At the r2SCAN meta-GGA level, the 12 O atoms (those within 4 Å of the defect) at an O vacancy holding one H (charge +1; as H on metal; the missing O was bonded to 1 In and 2 Ga; nearest metals Ga at 1.7 Å, Ga at 1.9 Å, In at 2.2 Å, Ga at 3.4 Å and In at 3.4 Å) in a-InGaZnO (In:Ga:Zn = 1:4:1) (remark: not checked against measurements; a learned potential made the glass; without the cell's charged background, about 0.2 eV higher per unit of positive charge) shows a mean initial-state chemical shift in O 1s binding energy with respect to the same sites in the defect-free host of 0.22 eV.